DFT results

When Bi4GeTe4 in P-3m1 is calculated with r²SCAN+D4, the volume is 33.3 Å³ per atom.

When CuMgScS3 in R3m is calculated with DFT-r2SCAN, the density is 3.48 g/cm³, the energy above competing phases is 50 meV/atom and the cohesive energy is 4.59 eV/atom.

When the (100) facet of AcO3Y in Pnma is calculated with DFT-r2SCAN, the surface energy is 1.09 J/m².

We ran r²SCAN+U on the (110) facet of O12V5 in P-1 (on: cation) and found that its adsorption energy of H2O on a metal or metalloid ion is -1.01 eV, its adsorption energy of NH3 on a metal or metalloid ion is -1.46 eV and its adsorption energy of H2O on a metal or metalloid ion less that of NH3 is 0.45 eV.

We ran G0W0 with spin-orbit coupling on Li2(NH3)Te in P21/c and found that its calculated band gap is 4.30 eV.

When cubic O3RbTa is calculated with DFT-HSE06, the net magnetic moment is 0.00 μB per atom.

When the (001) surface of Li3Ti5Ir3Pt2Sn5 in I-4m2 is calculated with r²SCAN+rVV10 (remark: may be polar), the surface energy is 2.21 J/m².

When GeNdO8TaTh in I-4 is calculated with DFT-r2SCAN (remark: 4f moments left out), the net magnetic moment is 0.00 μB per atom.

We ran DFT-r2SCAN on the (11-24) facet of Cu2LaSi in P63/mmc and found that its work function is 3.51 eV.

We ran DFT-r2SCAN on the (130) facet of InZn4 in Cmcm and found that its surface energy is 0.60 J/m².

We ran DFT-r2SCAN on C2In2Ta3 in P63/mmc and found that its bulk modulus is 173 GPa.

We ran DFT-r2SCAN on Na4GeNb2TeO12 in C2/m and found that its density is 4.21 g/cm³, its energy above competing phases is 98 meV/atom and its cohesive energy is 4.99 eV/atom.

When the (101) facet of Ni14SiV in P4/mmm is calculated with DFT-r2SCAN (remark: on the VNi7 side of (101), N next to V, H to Ni), the energy of NH3's fragments side by side in r2SCAN is -1.33 eV.

We ran DFT-r2SCAN on the (01-12) facet of Ba3Sn2Te6 in R-3c and found that its surface energy is 0.20 J/m².

When the (112) facet of CuGa2Mg in Cmcm is calculated with DFT-r2SCAN, the surface energy is 0.95 J/m².

We ran DFT-r2SCAN on the (120) facet of CaHf4O9 in P-1 and found that its ionization potential is 6.76 eV.